We ran B3LYP-D4/C-PCM on the third transition state in the aqueous cleavage of the Si-H bond of SiH2(OH)-H by F⁻ (3 further explicit waters, etchant at 1 mol/L, associative path; at this point: H transfer) and found that its Si–H(leaving group) distance is 4.376 Å and its abs(ν_imag) is 344 cm^-1. We ran ωB97X-D3(BJ) on the transition state of the gas-phase ligand exchange SiHCl3 + Si(CH3)3(N(CH3)2) → SiCl3N(CH3)2 + SiH(CH3)3 (on the singlet surface) and found that its length of the breaking Si–H bond is 1.68 Å, its MBO of the breaking Si–H bond is 0.43, its length of the breaking Si–N bond is 2.19 Å, its MBO of the breaking Si–N bond is 0.41, its interatomic distance R(Si-N) of the incipient bond is 1.80 Å and its MBO(Si···N) for the bond being formed is 0.92. We ran ωB97X-D3(BJ) on the gas-phase formation of IrH₃F₃ and SiH₃F from IrH₂F₄ and SiH₄ via ligand exchange and found that its internuclear distance of the reacting Si–H bond in the second reactant is 1.48 Å, its BO_Mayer(Si–H) of the reacting bond in reactant 2 is 0.96 and its silicon partial charge in reactant 2 (Hirshfeld scheme) is 0.29 e.